Simulation summary

formula; symmetry; system; theory; result
Fe3Ni2(001) surface; #71; 6.7 Å film; DFT (PBE); work function 4.45 eV
CdCl2 (cadmium dichloride); #166; isolated sheet, 3 layers; hybrid DFT (HSE06); electron affinity 3.78 eV